First-principles data

| Formula | Symmetry | measured | Method | Result |
|---|---|---|---|---|
| Cd2SnS2Se | P3m1 | - | optPBE-vdW | Hill shear modulus 26.05 GPa; modulus of elasticity (Hill average) 68.35 GPa; C11 94.97 GPa; C12 43.98 GPa; C13 44.21 GPa; C33 90.14 GPa |
| MoPd3 | I4/mmm | - | SevenNet-0 (machine-learned potential) | Hill shear modulus 37.39 GPa; modulus of elasticity (Hill average) 105.4 GPa; C11 212.3 GPa; C12 194.8 GPa; C13 175.5 GPa; C33 240.9 GPa |
| Cs2CaCdBr6 | Fm-3m | - | PET-MAD-S 1.6 (machine-learned potential) | Hill shear modulus 11.88 GPa; modulus of elasticity (Hill average) 30.50 GPa; C11 41.86 GPa; C12 14.27 GPa; C44 10.76 GPa; Poisson's ratio (Hill) 0.283 |
| Sr2CuGe | Amm2 | - | PET-OMAD-S (machine-learned potential) | Hill shear modulus 19.02 GPa; modulus of elasticity (Hill average) 48.62 GPa; Poisson's ratio (Hill) 0.278; longitudinal sound velocity vl (polycrystalline) 3.639 km/s; transverse acoustic velocity vT in polycrystalline form 2.017 km/s; Debye temperature (elastic) 221.2 K |
| Al2NP | R3m | - | PET-OMat-S (machine-learned potential) | Hill shear modulus 49.31 GPa; modulus of elasticity (Hill average) 128.5 GPa; C11 161.8 GPa; C12 66.55 GPa; C13 70.19 GPa; C33 262.6 GPa |
| BaMgZn2Ga2 | P-3m1 | - | PET-OMat-S (machine-learned potential) | Hill shear modulus 16.05 GPa; modulus of elasticity (Hill average) 42.53 GPa; C11 75.00 GPa; C12 25.92 GPa; C13 26.39 GPa; C33 59.44 GPa |
| CdInAlSe4 | I-4 | - | PET-OMat-S (machine-learned potential) | Hill shear modulus 15.79 GPa; modulus of elasticity (Hill average) 39.94 GPa; C11 41.81 GPa; C12 17.47 GPa; C13 23.91 GPa; C33 40.93 GPa |
| LiThNS | R-3m | - | PET-MAD-S 1.6 (machine-learned potential) | Hill shear modulus 50.43 GPa; modulus of elasticity (Hill average) 126.4 GPa; C11 157.4 GPa; C12 71.06 GPa; C13 44.64 GPa; C33 138.8 GPa |
| Hg2CdZnTe4 | I-4 | - | PBEsol | Hill shear modulus 15.94 GPa; modulus of elasticity (Hill average) 42.63 GPa; C11 56.30 GPa; C12 37.07 GPa; C13 37.22 GPa; C33 56.56 GPa |
| HgZn2SeTe2 | Imm2 | - | Stillinger-Weber (force field) | Hill shear modulus 20.18 GPa; modulus of elasticity (Hill average) 53.85 GPa; Poisson's ratio (Hill) 0.334; longitudinal sound velocity vl (polycrystalline) 3.518 km/s; transverse acoustic velocity vT in polycrystalline form 1.756 km/s; Debye temperature (elastic) 192.8 K |
| BaMgAsCl | P4/nmm | - | PBEsol | Hill shear modulus 21.40 GPa; modulus of elasticity (Hill average) 53.96 GPa; C11 73.84 GPa; C12 21.40 GPa; C13 24.82 GPa |
| perovskite MgGeO3 | Pnma | MgGeO3 (ilmenite structure, R-3): longitudinal speed of sound 7.97 km/s (polycrystal), transverse speed of sound 4.21 km/s (polycrystal) | MACE-MPA-0 (machine-learned potential) | Hill shear modulus 112.3 GPa; modulus of elasticity (Hill average) 281.1 GPa; Poisson's ratio (Hill) 0.252; longitudinal sound velocity vl (polycrystalline) 8.185 km/s; transverse acoustic velocity vT in polycrystalline form 4.712 km/s; Debye temperature (elastic) 735.0 K |